YPdAuAg (I$\bar{4}$m2, tetragonal), neutral vacancy on the Y sublattice (VY), pure-element reservoirs, 32-atom supercell by r²SCAN+SOC (remark: doubtful: it includes the strain energy of another functional's geometry) → formation energy 3.01 eV
Al6BP7 (R3m), neutral P vacancy (site 6 of 7), 42-atom cell, from the pure elements by LDA (remark: doubtful: it includes the strain energy of another functional's geometry) → formation energy 4.27 eV
Mg$_3$Zn$_5$O$_8$ (R3m, rhombohedral), neutral vacancy on the O sublattice (VO) (site 3 of 8), pure-element reservoirs, 48-atom supercell by PBEsol → formation energy 6.06 eV
CaPb4S5 (I4/m), neutral S vacancy (next to 2 Ca and 4 Pb), 40-atom cell, from the pure elements by PBEsol → formation energy 2.80 eV
Ta$_3$Cr$_8$Ga (P3m1, trigonal), neutral vacancy on the Ta sublattice (VTa) (next to 12 Cr, 3 Ga and 1 Ta), pure-element reservoirs, 36-atom supercell by PBEsol → formation energy 5.10 eV
NbCoAl$_5$ (P4/mmm, tetragonal), neutral vacancy on the Al sublattice (VAl) (12-fold site), pure-element reservoirs, 28-atom supercell by MACE-MPA-0 (machine-learned potential) → formation energy 1.65 eV
C15 PuAl$_2$, neutral vacancy on the Pu sublattice (VPu), 24-atom supercell, Pu-rich conditions by AM05 (remark: doubtful: it includes the strain energy of another functional's geometry) → formation energy 3.03 eV
InAl$_4$As$_2$Sb$_3$ (Cm, monoclinic), neutral Sb-on-As antisite (SbAs) (site 2 of 2), pure-element reservoirs, 30-atom supercell by HSE06 (remark: doubtful: it includes the strain energy of another functional's geometry) → formation energy 0.61 eV